Formula & Symmetry & System & Method & Result \\
\hline
CdSn₂As₂ & No. 166 & +3% shear strain between [11-20] and [1-100] & GGA-PBEsol & frequency of the lowest Γ-point optical mode (negative values denote imaginary frequencies) 60.83 cm^-1 \\
LaAuGe & No. 187 & - & PET-OMat-S (machine-learned potential) & frequency of the lowest Γ-point optical mode (negative values denote imaginary frequencies) -30.59 cm^-1 \\
ordered Hf₀.₅Ti₁.₅Zn & No. 99 & - & PET-OMat-S (machine-learned potential) & frequency of the lowest Γ-point optical mode (negative values denote imaginary frequencies) 94.27 cm^-1 \\
β-RbCuC₂ & - & - & GGA-PBEsol & frequency of the lowest Γ-point optical mode (negative values denote imaginary frequencies) 39.89 cm^-1; ⟨ε_∞⟩ 3.810; n_avg (long-wavelength limit, mean over directions) 1.952; linear birefringence (e-ray index minus o-ray index) 0.777 \\
LiRuF₆ & No. 149 & - & HSE & frequency of the lowest Γ-point optical mode (negative values denote imaginary frequencies) 119.7 cm^-1 \\
Ta3MoW4 & P4/mmm & - & HSE & frequency of the lowest Γ-point optical mode (negative values denote imaginary frequencies) 59.86 cm^-1 \\
ScAgCuSn & F-43m & - & GGA-PBEsol & frequency of the lowest Γ-point optical mode (negative values denote imaginary frequencies) 105.7 cm^-1 \\
ZrMoW₂N₂ & No. 38 & - & MACE-MPA-0 (machine-learned potential) & frequency of the lowest Γ-point optical mode (negative values denote imaginary frequencies) -71.87 cm^-1 \\